Simulation summary

Calculations on CaGaSn2 (space group I4/mmm) with DFT-r2SCAN yield an electrons per atom (filled shells, Sn 5p) of 2.8 and a band centre from the Fermi level (filled shells, Sn 5p) of -2.76 eV. Calculations on PdAuBi2 (space group P-3m1) with DFT-r2SCAN yield an electrons per atom (filled shells, Pd 4d) of 9.3, a band centre from the Fermi level (filled shells, Pd 4d) of -3.13 eV, an electrons per atom (filled shells, Au 5d) of 9.7, a band centre from the Fermi level (filled shells, Au 5d) of -4.59 eV, an electrons per atom (filled shells, Bi 6s) of 1.9 and a band centre from the Fermi level (filled shells, Bi 6s) of -10.94 eV. With DFT-r2SCAN, we obtain for LaCoRhGa2 (space group P2_1/m) an electrons per atom (filled shells, La 5d) of 2.1, a band centre from the Fermi level (filled shells, La 5d) of -2.72 eV, an electrons per atom (filled shells, La 4f) of 0.2, a band centre from the Fermi level (filled shells, La 4f) of -1.79 eV, an electrons per atom (filled shells, Co 3d) of 7.9 and a band centre from the Fermi level (filled shells, Co 3d) of -1.85 eV. With DFT-r2SCAN, we obtain for Zr4Ir3 (space group R-3m) an electrons per atom (filled shells, Zr 4d) of 3.0, a band centre from the Fermi level (filled shells, Zr 4d) of -3.07 eV, an electrons per atom (filled shells, Ir 5d) of 7.9 and a band centre from the Fermi level (filled shells, Ir 5d) of -3.78 eV. With DFT-r2SCAN, we obtain for La2RhSi3 (space group P6/mmm) an electrons per atom (filled shells, Si 3p) of 2.9 and a band centre from the Fermi level (filled shells, Si 3p) of -3.06 eV. With DFT-r2SCAN, we obtain for CaTaRu2 (space group P4/mmm) an electrons per atom (filled shells, Ta 5d) of 3.7, a band centre from the Fermi level (filled shells, Ta 5d) of -2.98 eV, an electrons per atom (filled shells, Ru 4d) of 7.6 and a band centre from the Fermi level (filled shells, Ru 4d) of -2.05 eV. With DFT-r2SCAN, we obtain for YPd15In4 (space group P4/mmm) an electrons per atom (filled shells, Y 4d) of 2.0, a band centre from the Fermi level (filled shells, Y 4d) of -2.67 eV, an electrons per atom (filled shells, Pd 4d) of 9.3, a band centre from the Fermi level (filled shells, Pd 4d) of -2.47 eV, an electrons per atom (filled shells, In 5s) of 1.1 and a band centre from the Fermi level (filled shells, In 5s) of -5.85 eV. With r²SCAN+rVV10, we obtain for LaSbS2Br2 (space group P2_1/c) an electrons per atom (filled shells, S 3p) of 4.6, a band centre from the valence band top (filled shells, S 3p) of -2.18 eV, an electrons per atom (filled shells, Br 4p) of 5.4 and a band centre from the valence band top (filled shells, Br 4p) of -2.10 eV. Calculations on LaPd5Sb2 (space group Immm) with DFT-r2SCAN yield an electrons per atom (filled shells, La 5d) of 1.9, a band centre from the Fermi level (filled shells, La 5d) of -2.50 eV, an electrons per atom (filled shells, La 4f) of 0.2, a band centre from the Fermi level (filled shells, La 4f) of -1.84 eV, an electrons per atom (filled shells, Pd 4d) of 9.3 and a band centre from the Fermi level (filled shells, Pd 4d) of -3.02 eV. Calculations on KLiHg2Br6 (space group R-3) with r²SCAN+rVV10 yield an electrons per atom (filled shells, K 3p) of 6.0, a band centre from the valence band top (filled shells, K 3p) of -11.59 eV, an electrons per atom (filled shells, Hg 5d) of 10, a band centre from the valence band top (filled shells, Hg 5d) of -5.50 eV, an electrons per atom (filled shells, Br 4p) of 5.6 and a band centre from the valence band top (filled shells, Br 4p) of -1.14 eV. Calculations on Y2ScZn6 (space group P6/mmm) with DFT-r2SCAN yield an electrons per atom (filled shells, Y 4d) of 2.7, a band centre from the Fermi level (filled shells, Y 4d) of -1.98 eV, an electrons per atom (filled shells, Sc 3d) of 2.1, a band centre from the Fermi level (filled shells, Sc 3d) of -1.47 eV, an electrons per atom (filled shells, Zn 3d) of 9.9 and a band centre from the Fermi level (filled shells, Zn 3d) of -7.28 eV. With r²SCAN+rVV10, we obtain for Ti2CTe2 (space group P-3m1) an electrons per atom (filled shells, Te 5p) of 4.2 and a band centre from the Fermi level (filled shells, Te 5p) of -3.26 eV. With DFT-r2SCAN, we obtain for CmSiBO5 (space group P31) an electrons per atom (filled shells, Cm 6d) of 1.1, a band centre from the valence band top (filled shells, Cm 6d) of -3.43 eV, an electrons per atom (filled shells, Cm 5f) of 7.1, a band centre from the valence band top (filled shells, Cm 5f) of -0.78 eV, an electrons per atom (filled shells, Si 3p) of 0.9 and a band centre from the valence band top (filled shells, Si 3p) of -4.71 eV. Calculations on V2Rh3Ge (space group Cmmm) with DFT-r2SCAN yield an electrons per atom (filled shells, Ge 4p) of 2.8 and a band centre from the Fermi level (filled shells, Ge 4p) of -4.80 eV. Calculations on Nb2RuPt6 (space group C2/m) with DFT-r2SCAN yield an electrons per atom (filled shells, Nb 4d) of 4.1, a band centre from the Fermi level (filled shells, Nb 4d) of -3.46 eV, an electrons per atom (filled shells, Ru 4d) of 7.3, a band centre from the Fermi level (filled shells, Ru 4d) of -2.77 eV, an electrons per atom (filled shells, Pt 5d) of 8.9 and a band centre from the Fermi level (filled shells, Pt 5d) of -3.79 eV. With r²SCAN+rVV10, we obtain for Rb2AgTaTe4 (space group Fddd) an electrons per atom (filled shells, Rb 4p) of 6.0, a band centre from the valence band top (filled shells, Rb 4p) of -11.16 eV, an electrons per atom (filled shells, Ag 4d) of 9.8, a band centre from the valence band top (filled shells, Ag 4d) of -4.05 eV, an electrons per atom (filled shells, Ta 5d) of 3.9 and a band centre from the valence band top (filled shells, Ta 5d) of -2.16 eV. With DFT-r2SCAN, we obtain for WRh2Cu (space group Pmmn) an electrons per atom (filled shells, W 5d) of 4.8, a band centre from the Fermi level (filled shells, W 5d) of -3.40 eV, an electrons per atom (filled shells, Rh 4d) of 8.3, a band centre from the Fermi level (filled shells, Rh 4d) of -3.25 eV, an electrons per atom (filled shells, Cu 3d) of 9.6 and a band centre from the Fermi level (filled shells, Cu 3d) of -3.33 eV. With DFT-r2SCAN, we obtain for Sr2BiV3O11 (space group P-1) an electrons per atom (filled shells, Bi 6s) of 1.8, a band centre from the valence band top (filled shells, Bi 6s) of -7.57 eV, an electrons per atom (filled shells, Bi 6p) of 1.2, a band centre from the valence band top (filled shells, Bi 6p) of -3.92 eV, an electrons per atom (filled shells, V 3d) of 2.9 and a band centre from the valence band top (filled shells, V 3d) of -3.31 eV. Calculations on RbAsSe2 (space group C2/c) with r²SCAN+rVV10 yield an electrons per atom (filled shells, Rb 4p) of 6.0, a band centre from the valence band top (filled shells, Rb 4p) of -10.50 eV, an electrons per atom (filled shells, As 4s) of 1.8, a band centre from the valence band top (filled shells, As 4s) of -10.43 eV, an electrons per atom (filled shells, As 4p) of 2.9 and an electrons per atom (filled shells, Se 4p) of 4.6. With DFT-r2SCAN, we obtain for Sc2Rh5SnGe2 (space group P4/mbm) an electrons per atom (filled shells, Sn 5p) of 2.7, a band centre from the Fermi level (filled shells, Sn 5p) of -3.88 eV, an electrons per atom (filled shells, Ge 4s) of 1.3, a band centre from the Fermi level (filled shells, Ge 4s) of -10.26 eV, an electrons per atom (filled shells, Ge 4p) of 2.8 and a band centre from the Fermi level (filled shells, Ge 4p) of -4.69 eV. With DFT-r2SCAN, we obtain for SrAl7 (space group Fm-3m) an electrons per atom (filled shells, Al 3p) of 2.1 and a band centre from the Fermi level (filled shells, Al 3p) of -3.47 eV. Calculations on SrHgAs2O7 (space group P-1) with DFT-r2SCAN yield an electrons per atom (filled shells, Hg 5d) of 9.9, a band centre from the valence band top (filled shells, Hg 5d) of -4.64 eV, an electrons per atom (filled shells, As 4s) of 0.5, a band centre from the valence band top (filled shells, As 4s) of -8.73 eV, an electrons per atom (filled shells, As 4p) of 1.2 and a band centre from the valence band top (filled shells, As 4p) of -4.87 eV. With DFT-r2SCAN, we obtain for PdAuF6 (space group P2_1/c) an electrons per atom (filled shells, Pd 4d) of 7.6, a band centre from the valence band top (filled shells, Pd 4d) of -3.94 eV, an electrons per atom (filled shells, Au 5d) of 9.0, a band centre from the valence band top (filled shells, Au 5d) of -2.38 eV, an electrons per atom (filled shells, F 2p) of 5.5 and a band centre from the valence band top (filled shells, F 2p) of -3.82 eV. With DFT-r2SCAN, we obtain for MnRh6SiAs3 (space group P-6m2) an electrons per atom (filled shells, Mn 3d) of 5.4, a band centre from the Fermi level (filled shells, Mn 3d) of -3.92 eV, an electrons per atom (filled shells, Rh 4d) of 8.3, a band centre from the Fermi level (filled shells, Rh 4d) of -2.99 eV, an electrons per atom (filled shells, Si 3p) of 2.7 and a band centre from the Fermi level (filled shells, Si 3p) of -4.76 eV.